DFT results

Task: estimate the r2SCAN meta-GGA result for Zr2Ni3As2Te [#119].
Answer: energy of formation -0.75 eV per atom